formula; case; theory; remark; lattice constant a [angstrom]; b [angstrom]; unit-cell dimension c [angstrom]; volume per f.u. [Å3]; average M–X–M angle between connected octahedra [deg]; max. cell-angle deviation from 90° [deg]
(La, Sc) co-doped Ruddlesden-Popper Sr4Ti3O10 (1 La on Sr sites and 1 Sc on Ti sites per 2 formula units); minimum-energy arrangement found, unstressed, space group P1, Ruddlesden-Popper parent axes a ≤ b; LDA; "not checked against measurements; the Ruddlesden-Popper cell can't hold tilts that may lower it"; 3.866; 3.873; 27.939; 209.16; 168.2; 0.3